DFT results

We ran r²SCAN+SOC on a neutral Ti vacancy in ZrTiFe2 (P4/mmm) (32-atom cell) (remark: doubtful: the average over energy may be far from the value at the Fermi level itself, and can even change the other way) and found that its density of states within about 0.4 eV of the Fermi energy is 0.463 states/eV per atom.
When Ba2Ag6As5 (No. 139) is calculated with OFR2, the density of states within about 0.4 eV of the Fermi energy is 0.233 states/eV per atom.
When a neutral I-on-Cl antisite (site 2 of 3) in VCl2I (Amm2) (32-atom cell) is calculated with rVV10, the density of states within about 0.4 eV of the Fermi energy is 0.606 states/eV per atom, the degree of spin polarisation around E_F is 89.78 %, the net spin magnetisation per cell is 16 Bohr magnetons and the max. atomic spin moment m_s is 1.841 Bohr magnetons.
When Sc8C3Se3O (No. 166) is calculated with HSE06, the density of states within about 0.4 eV of the Fermi energy is 0.290 states/eV per atom.
We ran BEEF-vdW on Cu2Ag3Al4 (No. 42) and found that its density of states within about 0.4 eV of the Fermi energy is 0.298 states/eV per atom.
When Pt substituting for Si in beta-ZrSi (Cmcm) (1 in 12) is calculated with PBEsol, the density of states within about 0.4 eV of the Fermi energy is 0.441 states/eV per atom.
We ran PBEsol on HfZrMoGe2 (No. 65) and found that its density of states within about 0.4 eV of the Fermi energy is 0.365 states/eV per atom and its alloy formation enthalpy from the P4/mbm parent compounds Hf2MoGe2 and Zr2MoGe2 is -0.625 meV/atom.
We ran r2SCAN on Ta2MoCo9 (No. 164) and found that its density of states within about 0.4 eV of the Fermi energy is 0.789 states/eV per atom.
When the point defect Ba_{La} in LaPdP (No. 194) (1/8 substitution) is calculated with OFR2 (remark: doubtful), the density of states within about 0.4 eV of the Fermi energy is 0.211 states/eV per atom.
When the point defect V_{Pt}⁰ in MgPt2Si2 (No. 12) (30 atoms per supercell) is calculated with HSE03, the density of states within about 0.4 eV of the Fermi energy is 0.251 states/eV per atom.
We ran HSEsol on PdCu4 (No. 12) and found that its density of states within about 0.4 eV of the Fermi energy is 0.235 states/eV per atom.
When the point defect Al_{Y}⁰ (17-fold site) in Y3Ru2Al9 (No. 71) (28 atoms per supercell) is calculated with PBEsol (remark: doubtful: the average over energy may be far from the value at the Fermi level itself, and can even change the other way), the density of states within about 0.4 eV of the Fermi energy is 0.395 states/eV per atom.
We ran optB88-vdW on NbRhSi (Pnma) and found that its density of states within about 0.4 eV of the Fermi energy is 0.433 states/eV per atom.
When the point defect Sn_{Zr} in Sr2ZrAlO6 (No. 225) (1/4 substitution) is calculated with LDA, the density of states within about 0.4 eV of the Fermi energy is 0.487 states/eV per atom.
We ran vdW-DF2 on the point defect Fe_{Pt} in Pt (No. 225) (1/27 substitution) (remark: doubtful) and found that its density of states within about 0.4 eV of the Fermi energy is 1.607 states/eV per atom and its net spin magnetisation per cell is 6.439 Bohr magnetons.
We ran TM on CaMn2C2 (No. 70) and found that its density of states within about 0.4 eV of the Fermi energy is 0.549 states/eV per atom, its degree of spin polarisation around E_F is -45.27 % and its max. atomic spin moment m_s is 1.010 Bohr magnetons.